DFT results

Compound; Space group; Case; Theory; Remark; Formation energy [eV atom⁻¹]
tetragonal La2CoPt3Ge4; P-4m2; spins ferromagnetic; optB86b-vdW; doubtful: it includes the strain energy of another functional's geometry; -0.88
tetragonal Lu2Co2O3Se2; I4/mmm; -; HSE06; "not the ground state; doubtful: it includes the strain energy of another functional's geometry"; -2.13
orthorhombic InGa4P3Sb2; Imm2; -; LDA; doubtful: it includes the strain energy of another functional's geometry; -0.18
monoclinic AgCuSnTe3; P2_1/m; -; HSE06; doubtful: it includes the strain energy of another functional's geometry; -0.09
Ca2CoZn2; Immm; -; PET-OMat-S (machine-learned potential); -; -0.10
trigonal Ti3NO2; P-3m1; -; MACE-MPA-0 (machine-learned potential); -; -2.31
trigonal Ca3Au2Hg2Sb4; P-3m1; -; r²SCAN; -; -0.67
RuPtCu2Al2; Fmm2; -; TM; doubtful: it includes the strain energy of another functional's geometry; -0.07